Computed values

Compound	Symmetry	Case	Functional	Remark	Result
α-Ge	-	As–H defect pair (As_Ge–H_i), at the measured lattice, charge 0, C3v symmetry, local vibrational mode: the 2nd highest of 2, a bend or wag of H across its bond to Ge, 2-fold degenerate	r²SCAN	the cell may be too small	fractional contribution of the defect's hydrogen atom to the kinetic energy of the mode 0.99
zinc-blende InP	-	Be–Si defect pair (Be_In–Si_In), charge 0, Cs symmetry, local vibrational mode: the 4th highest of 12 found about its light atoms, shared by the defect's Be and Si	r²SCAN	further local modes may be missing; the cell may be too small	fraction of the mode's kinetic energy on a P atom 2.31 Å from the defect's Be atom 0.03; angular deviation from ⟨111⟩ of the motion of the silicon atom in the defect 2 deg
wurtzite AlN	P63mc	C on Al's site, charge +2, Cs symmetry, local vibrational mode: the highest of 3	r²SCAN	-	fractional contribution of the defect's carbon atom to the kinetic energy of the mode 0.70; kinetic energy distribution (KED) fraction for the most strongly contributing of 3 N atoms located 1.42 Å from the defect C 0.12; fraction of the mode's kinetic energy on an N atom 1.42 Å from the defect's C (2nd largest fraction among 3 such atoms) 0.07; kinetic energy distribution (KED) fraction for the 3rd most contributing of 3 N atoms located 1.42 Å from the defect C 0.04; angle of the mode eigenvector to the crystallographic c axis at the defect's carbon atom 21 deg
wurtzite GaN	P63mc	B on Ga's site next to interstitial Ga, charge +1, Cs symmetry, local vibrational mode: the 2nd highest of 2, in a phonon gap	r²SCAN	-	mode kinetic energy fraction on N at 1.27 Å from the defect's B 0.47; fractional contribution of the defect's boron atom to the kinetic energy of the mode 0.26; fraction of the mode's kinetic energy on a Ga atom 1.93 Å from the defect's B atom 0.22; angle of the mode eigenvector to the crystallographic c axis at the defect's boron atom 69 deg
hexagonal GeO2	-	P–Y defect pair (P_Ge–Y_Ge), charge 0, C1 symmetry, local vibrational mode: the 4th highest of 9, mainly a stretch of O-P	r²SCAN	may lie within the host's longitudinal optical band	kinetic energy distribution (KED) fraction for the more strongly contributing of 2 O atoms located 1.56 Å from the defect P 0.62; fractional contribution of the defect's phosphorus atom to the kinetic energy of the mode 0.14; fraction of the mode's kinetic energy on an O atom 1.56 Å from the defect's P (smaller fraction of 2 such atoms) 0.06; mode kinetic energy fraction on O at 1.49 Å from the defect's P 0.03; mode kinetic energy fraction on O at 1.54 Å from the defect's P 0.03
molybdenite (MoS2)	No. 194	C–Re defect pair (C_S–Re_Mo), 2H polytype, at the measured lattice, charge 0, Cs symmetry, local vibrational mode: the 3rd highest of 3	r²SCAN	-	fractional contribution of the defect's carbon atom to the kinetic energy of the mode 0.90; fraction of the mode's kinetic energy on a Mo atom 2.05 Å from the defect's C atom (larger fraction of 2 such atoms) 0.03; fraction of the mode's kinetic energy on a Mo atom 2.05 Å from the defect's C atom (smaller fraction of 2 such atoms) 0.03; angle of the mode eigenvector to the crystallographic c axis at the defect's carbon atom 40 deg
c-BN	-	vacancy–H defect pair (V_N–H_i), charge +2, C3v symmetry, local vibrational mode: the only one	r²SCAN	the H fills the vacancy; may lie within the host's longitudinal optical band	fractional contribution of the defect's hydrogen atom to the kinetic energy of the mode 0.34; fraction of the mode's kinetic energy on a nearby B atom (largest contribution among 3 such atoms) 0.07; mode kinetic energy fraction on the 2nd-largest contributor of 3 nearby B atoms 0.07; normalised kinetic energy distribution (KED) weight of the B atom contributing 3rd most to the mode out of 3 nearby 0.07; angular deviation from ⟨111⟩ of the motion of the hydrogen atom in the defect 1 deg
4H-SiC	No. 186	B–Ga defect pair (B_Si–Ga_Si), 4H polytype, charge 0, C1 symmetry, local vibrational mode: the 2nd highest of 2, mostly of atoms other than the defect's B, in a phonon gap	r²SCAN	-	fraction of the mode's kinetic energy on a C atom 1.70 Å from the defect's B atom 0.25; normalised kinetic energy distribution (KED) weight of the C atom contributing more to the mode out of 2 nearby 0.21; modal KE fraction (nearby C, lower value of 2) 0.20; fractional contribution of the defect's boron atom to the kinetic energy of the mode 0.06
rock-salt MgO	-	B–Li defect pair (B_Mg–Li_Mg), charge 0, Cs symmetry, local vibrational mode: the 4th highest of 4	r²SCAN	-	fractional contribution of the defect's boron atom to the kinetic energy of the mode 0.56; mode kinetic energy fraction on O at 1.43 Å from the defect's B 0.10; kinetic energy distribution (KED) fraction for the more strongly contributing of 2 O atoms located 1.40 Å from the defect B 0.07; fraction of the mode's kinetic energy on an O atom 1.40 Å from the defect's B (smaller fraction of 2 such atoms) 0.07; angular deviation from ⟨111⟩ of the motion of the boron atom in the defect 1 deg
hexagonal La2O3	No. 164	Al–Al defect pair (Al_La–Al_La), charge 0, Ci but nearly C2h symmetry, local vibrational mode: the 7th highest of 7	r²SCAN	may lie within the host's longitudinal optical band	kinetic energy distribution (KED) fraction for the more strongly contributing of 2 O atoms located 1.81 Å from the defect Al 0.17; fraction of the mode's kinetic energy on an O atom 1.81 Å from the defect's Al (smaller fraction of 2 such atoms) 0.17; fraction of the mode's kinetic energy on one of the two Al atoms of the defect 0.17; E_kin(atom)/E_kin(mode) for the other of the two Al atoms in the defect 0.17
zinc-blende GaAs	No. 216	Ga–Li defect pair (Ga_As–Li_i), charge 0, Cs but nearly C3v symmetry, local vibrational mode: the 2nd highest of 4	r²SCAN	-	fractional contribution of the defect's lithium atom to the kinetic energy of the mode 0.85; kinetic energy distribution (KED) fraction for the more strongly contributing of 2 As atoms located 2.54 Å from the defect Li 0.06; fraction of the mode's kinetic energy on an As atom 2.54 Å from the defect's Li (smaller fraction of 2 such atoms) 0.03; angular deviation from ⟨110⟩ of the motion of the lithium atom in the defect 23 deg
monoclinic HfO2	No. 14	Si–Zr defect pair (Si_Hf–Zr_Hf), charge -1, C1 symmetry, local vibrational mode: the 2nd highest of 2, mainly a stretch of O-Si	r²SCAN	may lie within the host's longitudinal optical band	mode kinetic energy fraction on O at 1.67 Å from the defect's Si 0.62; fractional contribution of the defect's silicon atom to the kinetic energy of the mode 0.20